Task: estimate the r2SCAN result for BaPt5Ge2 (Immm).
Answer: interband ε2 (3 eV) 10 and interband ε2 (5 eV) 6.0

Q: What does r2SCAN give for NbV2Si (Cmcm)?
A: The interband ε2 (3 eV) is 20 and the interband ε2 (5 eV) is 9.0.